{"formula": "theta-aluminum(III) oxide", "sg": "#12", "case": "Hf–vacancy defect pair (Hf_{Al}–V_{Al}), charge +1, spin 3/2, on the Al site with 4 O at a mean 1.77 Å and the Al site with 4 O at a mean 1.77 Å, about Cs symmetry, nucleus: Al with 4 O at 1.74 to 1.80 Å, 1.8 Å from the atom with the most spin, mean of 2 alike", "xc": "DD-PBE0 on HSE06 geometries", "remark": "the ground state is unsure", "quadrupole coupling eQVzz/h of ²⁷Al [MHz]": -7.17, "net spin on the atom (in its Voronoi cell) [electrons]": -0.003}
{"formula": "the gas-phase dissociative electron attachment e⁻ + SiF3(iPr-amd) → SiF3⁻ + iPr-amd", "case": "iPr-amd: N,N'-diisopropylacetamidinato", "xc": "PBE0-D3(BJ)//ωB97X-D3(BJ)", "remark": "not checked against measurements", "thermochemical threshold energy at 0 K [eV]": 2.35}
{"formula": "reaction Rh(Cp)* + O* → Rh* + cyclo[CH(O)CHCHCHCH]* on Rh(100)", "xc": "harmonic transition-state theory on optB88-vdW//rev-vdW-DF2", "remark": "the same calculation in rev-vdW-DF2 missed its lab check on barriers", "log10 of the forward rate constant in s⁻¹ (200 °C, per site at unit coverages)": -7.6, "log10 of the forward rate constant in s⁻¹ (300 °C, per site at unit coverages)": -4.3, "log10 of the forward rate constant in s⁻¹ (400 °C, per site at unit coverages)": -2.0, "log10 of the backward rate constant in s⁻¹ (300 °C, per site at unit coverages)": 1.2}
{"formula": "SiO2(101) surface (α-cristobalite) bearing 4.9 OH/nm² as single silanols", "case": "reaction O-H* + O-SiCl3* → (O)2SiCl2* + HCl (later ligand exchange; following O-H* + SiCl4 → O-SiCl3* + HCl; the grafted Si is bonded to one O of the surface), 1.63 nm² slab cell", "xc": "HSE06-D3(BJ)//r2SCAN+rVV10", "remark": "not checked against measurements", "reaction energy (to the separated products) [eV]": 0.33, "reaction energy (to the adsorbed products, before desorption) [eV]": -0.02, "desorption energy of the gaseous product [eV]": 0.34}
{"formula": "hydroxylated hexagonal La2O3(0001), with 10.0 OH per nm²", "case": "surface O atom (bonded to 3 La, and to C of the adsorbate; 0.3 Å below the adsorbate-free surface's top heavy atom) beside intact adsorbed acetylacetone (enol), coverage 0.83 per nm²", "xc": "r2SCAN ΔSCF on r2SCAN+rVV10 geometries", "remark": "its lab check passed, but had no case like this; one of several forms of this termination; the surface is metastable, as it has a lower form; at best metastable, as a reacted form is lower; a bond of the surface opens; a little less sure, as it converged slowly", "core-level O 1s binding energy (from the vacuum level of the adsorbate-free surface, calibrated to one measured line) [eV]": 533.94}
{"formula": "amorphous In-Ga-O with In:Ga = 1:1", "case": "Ga atom (bonded to 4 O; 3.83 Å from the defect) at an O vacancy (charge 0; the missing O was bonded to 3 Ga; nearest metals Ga at 1.5 Å, Ga at 1.6 Å, Ga at 2.4 Å, In at 3.4 Å and Ga at 3.4 Å)", "xc": "LAK on r2SCAN geometries", "remark": "such values missed their lab check; a learned potential made the glass", "quadrupole coupling C_Q of ⁷¹Ga [MHz]": 13.6}
{"formula": "wurtzite gallium mononitride", "sg": "#186", "case": "Fe–F defect pair (Fe_{Ga}–F_{i}), total magnetic moment 3 μB for q = +1 and 4 μB for q = 0, metastable configuration at q = +1", "xc": "HISS", "remark": "the same atoms are lower as another defect; the pair isn't bound at some charges; this method missed its lab check", "transition level above valence band (+1/0) [eV]": 0.22, "transition level below conduction band (+1/0) [eV]": 3.84}
{"formula": "CH3 adsorbed on Ir(111) precovered with hexafluoroacetylacetonate at 1.9 per nm²", "case": "1.61 nm² cell, hfac: hexafluoroacetylacetonate", "xc": "RPBE//rev-vdW-DF2", "remark": "the same calculation in rev-vdW-DF2 missed its lab check on clean surfaces", "adsorption energy (negative if bound) [eV]": -1.30}
{"formula": "a free-standing (-111) film of 6 cation layers cut from monoclinic (P21/c) ZrO2", "case": "with 2 H2O taken up on each face, doped with 2 Al for Zr and 1 O vacancy per 44 Å² cell, dopants in the outermost cation layer", "xc": "r2SCAN on r2SCAN+rVV10 geometries", "remark": "the same calculation in r2SCAN+rVV10 missed its lab check; includes a lasting rearrangement of the host", "segregation energy from the film's middle (negative if favorable) [eV per Al]": -1.046}
{"formula": "monoclinic hafnium(IV) oxide", "case": "N–Ta defect pair (N_{O}–Ta_{Hf}), charge +1, spin 1/2, on the O site with 3 Hf at a mean 2.08 Å, about C1 symmetry, nucleus: O with 1 Ta at 1.94 Å and 2 Hf at 2.14 to 2.22 Å, 2.66 Å from the atom with the most spin", "xc": "HSE06", "remark": "this charge is never the stable one", "principal ¹⁷O hyperfine value (smallest in size) [MHz]": -4.55, "principal ¹⁷O hyperfine value (middle in size) [MHz]": -5.12, "principal ¹⁷O hyperfine value (largest in size) [MHz]": -35.1, "core-polarization part of the isotropic ¹⁷O hyperfine coupling [MHz]": 8.44}
{"formula": "supported Mg_5 cluster on bare RuO2(110)", "case": "unreacted on the surface", "xc": "PBEsol", "remark": "the same calculation in r2SCAN+rVV10 missed its lab check; a larger cell may hold a lower, longer shape; rests on an intact structure that is metastable against reacting with the surface; the program warned about an electronic state; the slab's magnetism may be an artefact", "energy of the heaped or upright form less the flat-lying form [eV]": 1.55}
{"formula": "the reaction Al(acac)(CH3)2* → Al(acac)(CH3)* + CH3* on Mo(321)", "case": "acac: acetylacetonate", "xc": "harmonic transition-state theory on rev-vdW-DF2", "remark": "this method missed its lab check on barriers", "log10 of the forward rate constant in s⁻¹ (200 °C)": 12.2, "log10 of the forward rate constant in s⁻¹ (300 °C)": 12.5, "log10 of the forward rate constant in s⁻¹ (400 °C)": 12.7, "log10 of the backward rate constant in s⁻¹ (300 °C, per site at unit coverages)": 8.2}
{"formula": "Sr,Mo co-doped antipolar orthorhombic Pbca ZrO2 with 3.12% Sr and 3.12% Mo on the cation sites", "case": "stress-free, Zr30SrMoO64 SQS supercell, one configuration", "xc": "HSE06 on r2SCAN+rVV10 geometries", "remark": "not checked against measurements", "highest filled level relative to the polar Pca21 phase's (aligned at the anions) [eV]": -0.04, "lowest empty level relative to the polar Pca21 phase's (aligned at the anions) [eV]": -0.06}
{"formula": "NiCl adsorbed on (110)-oriented, Al/Ni-terminated NiAl after prior adsorption of 12.8 H atoms per nm²", "case": "simulation cell of 0.94 nm² in the surface plane", "xc": "RPBE//rev-vdW-DF2", "remark": "the same calculation in rev-vdW-DF2 missed its lab check on clean surfaces", "formation energy (against Ni(s), HCl(g) and H2(g)) [eV]": -0.32, "change in adsorption energy from the clean surface (positive if weaker) [eV]": -0.11}
{"formula": "carborundum", "sg": "#186", "case": "interstitial Li atom at the C-type core of the Frank partial of vacancy character, 4H polytype, b = 1/4[0001], u = ⟨11-20⟩, stacking-fault plane (0001), lowest-energy core model found, linear defect density 1 per 12.3 Å", "xc": "dielectric-dependent r2SCAN hybrid on r2SCAN geometries", "remark": "the same calculation in r2SCAN missed its lab check in Si", "binding energy to the dislocation (positive if they attract, Fermi level at mid-gap, charge 0 at the core and +1 in the bulk) [eV]": 1.69}
{"formula": "Si(111), with one H on each top Si atom", "case": "etch step (*Si)Si(OH)3 + H(g) → *Si• + SiH(OH)3(g) (H• breaking the last Si-Si back bond), 1.15 nm² cell", "xc": "RPBE//r2SCAN+rVV10", "remark": "not checked against measurements", "adsorption energy before reaction (negative if bound) [eV]": 0.03, "reaction energy (from the separated reactants to the separated products) [eV]": -1.47, "reaction energy (from the separated reactants to the adsorbed products, before desorption) [eV]": -1.28, "desorption energy of the gaseous product [eV]": -0.19}
{"formula": "zinc-blende Si0.5Ge0.5", "sg": "#216", "case": "Sn–vacancy defect pair (Sn_{Ge}–V_{Si}), atomically ordered alloy, global-minimum geometry for each charge state q", "xc": "HSE06", "remark": "not checked against measurements", "transition level above valence band (-1/-2) [eV]": 0.66, "pressure coefficient of the transition level's height above the valence band (-1/-2) [meV/GPa]": -6, "pressure coefficient of the transition level's depth below the conduction band (-1/-2) [meV/GPa]": -11}
{"formula": "O at an interstitial site near the interface between (1-100)-oriented 4H-SiC and its SiO2 overlayer", "case": "5.5 Å into 4H-SiC from interface 2, configuration with 1 C + 1 Si neighbours in the 0 state and 4 Si neighbours in the -2 state", "xc": "HSE06", "remark": "one site in one model; shallow levels aren't counted; its depth differs with its charge", "stable charge with the Fermi level at the VBM of 4H-SiC [e]": 0.00, "stable charge with the Fermi level at the CBM of 4H-SiC [e]": -2}
{"formula": "individual Pd adatom on a bare (-111)-oriented monoclinic ZrO2 substrate", "xc": "r2SCAN+rVV10", "remark": "this method missed its lab check on barriers", "hopping diffusion barrier in the easiest direction [eV]": 0.528, "hopping diffusion barrier in the second easiest direction [eV]": 0.645}
{"formula": "zirconium(IV) silicate", "sg": "#141", "case": "F–P defect pair (F_{O}–P_{Si}), charge +1, spin 1/2, about Cs symmetry, nucleus: P with 3 O at 1.54 Å, part of the defect and with the most spin", "xc": "r2SCAN on HSE06 geometries", "remark": "this charge is never the stable one; the isotropic part lacks core polarization", "isotropic ³¹P hyperfine coupling a [MHz]": 2447, "axial ³¹P hyperfine coupling b (A∥ = a + 2b) [MHz]": 168}
{"formula": "the third transition state in the aqueous cleavage of the Zr-O bond of Zr(OH)3-OSi(OH)3 (a cluster model of a silicate of Zr) by H2O2 (keeping its O-O bond)", "case": "3 further explicit waters, etchant at 1 mol/L, a path on which the metal first binds the new group; at this point: 2 H transfers", "xc": "ωB97M-V/SMD//B3LYP-D4", "Zr-O Wiberg bond order (bond to the leaving group)": 0.68, "intrinsic atomic orbital charge on the central Zr [e]": 1.71, "intrinsic atomic orbital charge on the leaving O [e]": -0.97}
{"formula": "an N vacancy with added F near the interface of SiO2 on GaN(1-100)", "case": "0.5 Å into the GaN from interface 1", "xc": "HISS", "remark": "one site in one model; the defect moves or rebonds away from this site; includes a wider rearrangement of the stack; not checked against measurements", "passivation reaction energy (negative if exothermic) exchanging atoms with F2 molecules (Fermi level at mid-gap of GaN) [eV]": -3.42, "passivation reaction energy (negative if exothermic) from HF, releasing 1/2 H2 (Fermi level at mid-gap of GaN) [eV]": -0.38}
{"formula": "beta-Ga2O3", "sg": "C2/m", "case": "In on Ga's site next to interstitial O, in its lowest form at each charge", "xc": "DD-r2SCAN", "remark": "the pair may not be bound; the supercell may bias an open shell's anisotropy; not checked against measurements", "lowest principal value of the elastic dipole (positive if it expands the crystal) (charge +1, Fermi level at the valence band top) [eV]": 17.6, "middle principal value of the elastic dipole (positive if it expands the crystal) (charge +1, Fermi level at the valence band top) [eV]": 21.7, "highest principal value of the elastic dipole (positive if it expands the crystal) (charge +1, Fermi level at the valence band top) [eV]": 21.9}
{"formula": "H_i defect in amorphous In-Sn-Zn oxide, cation ratio In:Sn:Zn = 1:1:1", "case": "-1 charge state, H coordinated to two Zn (1.71, 1.76 Å) and one Sn (2.34 Å), nearest O 2.31 Å from H", "xc": "r2SCAN", "remark": "a learned potential made the glass; this method's wavenumbers just missed their lab check", "highest harmonic wavenumber of H [cm-1]": 1276, "Bader charge of H [e]": -0.44}
{"formula": "reaction Cu(dmap)2* → Cu(CH3N(CH3)CH2C(CH3)O)(dmap)* + H* on Al-terminated θ-CuAl2(001)", "case": "dmap: 1-dimethylamino-2-propoxide", "xc": "harmonic transition-state theory on r2SCAN+rVV10//rev-vdW-DF2", "remark": "the same calculation in rev-vdW-DF2 missed its lab check on barriers; a bond is so stretched that an adsorbate may be little more than its pieces; the barrier may be too low, as DFT didn't follow the whole path; the barrier may be far too high, as the path may not begin at the reactant's lowest pose", "log10 of the forward rate constant in s⁻¹ (200 °C)": -3.2, "log10 of the forward rate constant in s⁻¹ (300 °C)": -0.1, "log10 of the forward rate constant in s⁻¹ (400 °C)": 2.0}
{"formula": "amorphous In-Ga-Zn-O (In:Ga:Zn = 3:1:1)", "case": "In atom (bonded to 5 O; 2.98 Å from the defect) at interstitial H (charge -1; as a hydroxyl; nearest metals In at 2.4 Å, In at 2.7 Å, In at 2.7 Å, In at 3.0 Å and Ga at 3.2 Å)", "xc": "r2SCAN", "remark": "not checked against measurements; a learned potential made the glass; the structure isn't a minimum in HSE06; it may ionize in a larger cell; metals trap two of the electrons, and in HSE06 such forms are almost never as stable as charge +1; without the cell's charged background, about 0.2 eV higher per unit of positive charge; with the core hole its sign may differ", "initial-state In 1s binding-energy shift (relative to its element's mean in the defect-free film) [eV]": -0.09, "initial-state In 1s binding-energy shift (relative to the same atom without the defect) [eV]": 0.11}
{"formula": "ordered GeSe0.25S0.75", "sg": "#2", "case": "I substituting for S (I_{S}), ordered alloy, Wyckoff position 2i, coordinated by 3 Ge at an average distance of 2.43 Å", "xc": "DD-RSH-CAM", "distance from the I atom to its nearest neighbour, Ge (charge +1) [Å]": 2.81, "displacement of the I atom from the lattice site (charge +1) [Å]": 0.13, "distance from the I atom to its nearest neighbour, Ge (charge 0) [Å]": 2.84, "displacement of the I atom from the lattice site (charge 0) [Å]": 0.14}
{"formula": "the aqueous reaction HF + H16Ge10O (SMILES [OH][Ge]12[GeH2][GeH]3[GeH2][GeH]([GeH2][GeH]([GeH2]3)[GeH2]1)[GeH2]2) → H17FGe10O (SMILES [OH][Ge]1([F])[GeH2][GeH]2[GeH2][GeH]([GeH3])[GeH2][GeH]([GeH2]2)[GeH2]1)", "case": "undissociated molecules at 1 mol/L in pure water, no explicit solvent", "xc": "ωB97M-V/SMD//B3LYP-D4", "remark": "checked against only a few measurements; the continuum hydrates HF too weakly", "Gibbs energy of reaction at 25 °C [kJ/mol]": -13.9, "electronic energy of reaction [kJ/mol]": -41.8}
{"formula": "amorphous phase of Hf2Si2O5N2", "case": "reaction Si-N + HCl → Si-Cl + H-N of one molecule with one Si-N bond, attack at Si bearing 2 O and 2 N, one 1.7 Å bond chosen as representative, leaving N attached to 3 Si with its other bonds 122° and 123° from it", "xc": "PBE0-D3(BJ) on r2SCAN+rVV10 geometries", "remark": "the same calculation in r2SCAN+rVV10 missed its lab check on reaction energies; a learned potential made the glass; other bonds change too; the search is unsure in glasses with a metal; the molecule splits at another bond first", "reaction energy (from the free gas and the empty glass, negative if favourable) [eV]": 2.75}
{"formula": "phosphosilicate glass with one P to eight Si (modelled as Si32P4O74)", "case": "reaction Si-O + CH3OH → Si-OCH3 + H-O of one molecule with one Si-O bond, at one 1.63 Å bond picked for a low transition state and for a low product, with the attacked Si bonded to 4 O, and the leaving O to 2 Si at an angle of 126° to the bond", "xc": "r2SCAN+rVV10", "remark": "the glass is a bond-switching model", "zero-point correction to the energy of the molecule beside the bond before it reacts (relative to the free gas and the empty glass) [eV]": 0.05, "zero-point correction to the transition-state energy (relative to the free gas and the empty glass) [eV]": -0.03, "zero-point correction to the reaction energy (from the free gas and the empty glass) [eV]": 0.08}
{"formula": "the aqueous cleavage of the Si-Si bond of SiH2-Si on an edge of a ten-atom cage cut from silicon and capped with H, as on a (100) face (a cluster model of silicon) by acid hydrolysis with H3O⁺", "case": "3 further explicit waters, etchant at 1 mol/L, direct path with no adduct", "xc": "PBE0-D3(BJ)/SMD//B3LYP-D4", "remark": "this method missed its lab check; the change with temperature is unreliable; probably too high, as the hydronium must stay beside the bond", "log10 of the Eyring rate per bond in s⁻¹ (80 °C, 1 mol/L of etchant)": -14.0, "log10 of the Eyring rate per bond in s⁻¹ (160 °C, 1 mol/L of etchant)": -10.8}
{"formula": "single Sc impurity in OSG (SiCOH) with a CH3/Si ratio of 1", "case": "charge 0 e, most stable site in each amorphous cell, cell-averaged", "xc": "r2SCAN", "remark": "this method missed its lab check; the glass is a bond-switching model", "distance from Sc to its nearest atom [Å]": 1.98}